DFT results

1. single adsorbed Cu atom on Cu(100) surface-alloyed with Zn to 25% of the top layer: transition-state theory on RPBE with r²SCAN+rVV10's prefactor (remark: not checked against measurements; the added element's arrangement is assumed; the prefactor is assumed, and may be tenfold off) exchange rate per path with a surface atom at 25 °C 390 s⁻¹, exchange rate per path with a surface atom at 100 °C 39000 s⁻¹, exchange rate per path with a surface atom at 250 °C 7.5e+06 s⁻¹, exchange rate per path with a surface atom at 400 °C 1.4e+08 s⁻¹